Simulation summary

- Cr₃MnPt₁₂ (No. 229): DFT-LDA density of states within about 0.4 eV of the Fermi level 1.050 states/eV per atom, spin polarisation near the Fermi level 57.24 %, shear modulus (Hill average) 113.2 GPa, Young's modulus (Hill average) 299.6 GPa, highest zone-centre vibration of the computed cell 214.8 cm⁻¹, largest spin moment on one atom 3.626 μB
- Bi₂SSb₂SeTe₄, isolated sheet: r²SCAN electron affinity 4.38 eV